an isolated pair of neutral N and Sc atoms, lowest electronic state found by scalar-relativistic r2SCAN (remark: the basis may hold a barely bound electron too tightly) => highest occupied orbital energy (0.5 Å apart) -0.98 eV
neutral Si atom interacting with a neutral Cs atom in vacuum, putative electronic ground state by scalar-relativistic r2SCAN => highest occupied orbital energy (0.6 Å apart) -3.43 eV, highest occupied orbital energy (0.7 Å apart) -3.56 eV, highest occupied orbital energy (0.8 Å apart) -3.61 eV, highest occupied orbital energy (0.9 Å apart) -3.97 eV, highest occupied orbital energy (1 Å apart) -3.80 eV, highest occupied orbital energy (1.1 Å apart) -2.92 eV
an isolated pair of neutral P and Xe atoms, lowest electronic state found by scalar-relativistic r2SCAN => highest occupied orbital energy (2 Å apart) -4.02 eV, highest occupied orbital energy (2.2 Å apart) -4.10 eV, highest occupied orbital energy (2.4 Å apart) -4.18 eV, highest occupied orbital energy (2.6 Å apart) -4.42 eV, highest occupied orbital energy (2.8 Å apart) -5.04 eV, highest occupied orbital energy (3 Å apart) -5.54 eV
neutral Nb atom interacting with a neutral Cs atom in vacuum, putative electronic ground state by scalar-relativistic r2SCAN => highest occupied orbital energy (0.35 Å apart) -4.89 eV, highest occupied orbital energy (0.4 Å apart) -4.53 eV, highest occupied orbital energy (0.45 Å apart) -3.78 eV, highest occupied orbital energy (0.5 Å apart) -4.18 eV, highest occupied orbital energy (0.6 Å apart) -2.89 eV, highest occupied orbital energy (0.7 Å apart) -3.13 eV
neutral Na atom interacting with a neutral V atom in vacuum, putative electronic ground state by scalar-relativistic r2SCAN => highest occupied orbital energy (1.6 Å apart) -3.39 eV, highest occupied orbital energy (1.8 Å apart) -3.39 eV, highest occupied orbital energy (2 Å apart) -3.36 eV, highest occupied orbital energy (2.2 Å apart) -3.18 eV, highest occupied orbital energy (2.4 Å apart) -2.98 eV, highest occupied orbital energy (2.6 Å apart) -2.84 eV
an isolated pair of neutral Na and Bi atoms, lowest electronic state found by scalar-relativistic r2SCAN => highest occupied orbital energy (2 Å apart) -3.67 eV, highest occupied orbital energy (2.2 Å apart) -3.84 eV, highest occupied orbital energy (2.4 Å apart) -3.87 eV, highest occupied orbital energy (2.6 Å apart) -3.87 eV
neutral Si atom interacting with a neutral Ba atom in vacuum, putative electronic ground state by scalar-relativistic r2SCAN => highest occupied orbital energy (0.25 Å apart) -2.94 eV, highest occupied orbital energy (0.3 Å apart) -3.24 eV, highest occupied orbital energy (0.35 Å apart) -2.82 eV, highest occupied orbital energy (0.4 Å apart) -2.91 eV, highest occupied orbital energy (0.45 Å apart) -3.04 eV, highest occupied orbital energy (0.5 Å apart) -3.13 eV
neutral N atom interacting with a neutral Zr atom in vacuum, putative electronic ground state by scalar-relativistic r2SCAN => highest occupied orbital energy (0.45 Å apart) -3.95 eV, highest occupied orbital energy (0.5 Å apart) -3.65 eV, highest occupied orbital energy (0.6 Å apart) -3.37 eV, highest occupied orbital energy (0.7 Å apart) -3.13 eV, highest occupied orbital energy (0.8 Å apart) -2.20 eV, highest occupied orbital energy (0.9 Å apart) -2.15 eV